Computed values

formula & space group & method & electric field gradient (EFG) V_zz at gold nuclei [×10²¹ V/m²] & EFG asymmetry parameter η at the Au site \\
\hline
Cu2AuAl & Pmmn & r²SCAN & -12.6 & 0.25 \\